Computed values

formula, case, method, remark, 50 eV total electron ionisation (EI) cross-section [Å²], 70 eV total electron ionisation (EI) cross-section [Å²], 100 eV total electron ionisation (EI) cross-section [Å²], 200 eV total electron ionisation (EI) cross-section [Å²], 500 eV total electron ionisation (EI) cross-section [Å²], 1000 eV total electron ionisation (EI) cross-section [Å²]
gaseous MgCp(NHMe), name: (cyclopentadienyl)(methylamido)magnesium, binary-encounter-Bethe (BEB) theory on Hartree-Fock orbitals with an ωB97M-V threshold, not checked against measurements, 18.2, 19.0, 18.3, 14.3, 8.29, 5.00
gaseous Hf(OiPr), name: isopropoxohafnium, binary-encounter-Bethe (BEB) theory on Hartree-Fock orbitals with an ωB97M-V threshold, not checked against measurements; its ionization threshold is unsure; Hartree-Fock's electronic state may differ from DFT's, 14.8, 15.2, 14.5, 11.3, 6.59, 3.99
gaseous Ru(OMe), name: methoxoruthenium, binary-encounter-Bethe (BEB) theory on Hartree-Fock orbitals with an ωB97M-V threshold, not checked against measurements; Hartree-Fock's electronic state may differ from DFT's, 10.4, 11.0, 10.8, 8.87, 5.36, 3.29
gaseous Sc(NH2)2, name: diamidoscandium, binary-encounter-Bethe (BEB) theory on Hartree-Fock orbitals with an ωB97M-V threshold, not checked against measurements; Hartree-Fock's electronic state may differ from DFT's, 9.43, 9.68, 9.28, 7.30, 4.28, 2.60
gaseous SiH2(NMe2), name: (dimethylamido)dihydridosilicon, binary-encounter-Bethe (BEB) theory on Hartree-Fock orbitals with an ωB97M-V threshold, not checked against measurements, 11.3, 11.8, 11.3, 8.78, 5.06, 3.04
gaseous HfF2(NMe2), name: (dimethylamido)difluorohafnium, binary-encounter-Bethe (BEB) theory on Hartree-Fock orbitals with an ωB97M-V threshold, not checked against measurements; Hartree-Fock's electronic state may differ from DFT's, 11.8, 12.9, 13.0, 10.9, 6.69, 4.14
gaseous Zr(NH2)2, name: diamidozirconium, binary-encounter-Bethe (BEB) theory on Hartree-Fock orbitals with an ωB97M-V threshold, not checked against measurements; its ionization threshold is unsure; Hartree-Fock's electronic state may differ from DFT's; a ground state's spin is unsure; spin-contaminated, 10.6, 10.9, 10.4, 8.07, 4.69, 2.84
gaseous Al(NEt2), name: (diethylamido)aluminium, binary-encounter-Bethe (BEB) theory on Hartree-Fock orbitals with an ωB97M-V threshold, not checked against measurements, 15.7, 16.3, 15.6, 12.1, 6.96, 4.19